DFT results

r2SCAN+rVV10 with HSE06 band edges predicts that R-3m NaErS2(10-14) on F-43m GaAs(110), fit 2 (remark: 4f levels left out) has a valence band offset ΔE_v (positive if lower in GaAs) of -1.55 eV and a conduction band offset ΔE_c (positive if lower in GaAs) of 0.282 eV.

r2SCAN+rVV10 with HSE06 band edges predicts that the CuAl(001)/Ge₂Sb₂Te₅(0001) interface (remark: this method failed a lab check: a barrier's change between two metals on one substrate) has a Schottky barrier height for electrons of 0.128 eV and a Schottky barrier height for holes of 0.205 eV.

r2SCAN+rVV10 gives a Rh(100)/monoclinic BiVO₄(010) stack a shortest interatomic distance across the interface of 2.04 Å and an interface dipole potential of -0.436 eV.

r2SCAN+rVV10 with HSE06 band edges gives Cmcm LaRh(010) on P-43m Cu3NbS4(110) (remark: this method failed a lab check: a barrier's change between two metals on one substrate) a Schottky barrier height for electrons of 0.634 eV and a Schottky barrier height for holes of 1.94 eV.

r2SCAN+rVV10 gives a GaSb(110)/BaSe(100) stack an ideal work of separation (W_sep) of 0.303 J m-2, a shortest interatomic distance across the interface of 2.51 Å and an interface dipole potential of 1.13 eV.

r2SCAN+rVV10 predicts that Fm-3m InTe(111) on P63/mmc BaAgP(11-20), fit 3 (remark: this method failed a lab check: work of separation) has an ideal work of separation (W_sep) of 1.15 J m-2.

r²SCAN predicts that scandium aluminate perovskite has a shear modulus of 132 GPa and a Young's modulus of 331 GPa. In experiments on it, the shear modulus is 140 GPa (perovskite, isotropic aggregate value).

r²SCAN predicts that amorphous Si0.8P0.2O2.1 on 4H-SiC (remark: a learned potential made the glass) has a density ρ of the insulating film of 2.18 g/cm³ and an optical dielectric constant of the insulator of 2.10.